According to DFT-PBEsol, LaZn2 (Imma) (+1.5% biaxial strain in the (010) plane, other dimensions held) has a DOS near EF (about ±0.2 eV) of 0.833 states/eV per atom, a strain energy of 2.012 meV/atom and an average in-plane stress (tensile positive) of 1.773 GPa. According to DFT-PBEsol, VSn (I4/mmm) has a DOS near EF (about ±0.2 eV) of 0.764 states/eV per atom and a mean Fermi velocity ⟨vF⟩ of 3.091 10⁵ m/s. At the MVS level, CoReS₄ (Cmmm) shows a DOS near EF (about ±0.2 eV) of 0.789 states/eV per atom. According to vdW-DF3-opt1, Ca₂CuGa₃Al₄ (P-4m2) has a DOS near EF (about ±0.2 eV) of 0.218 states/eV per atom.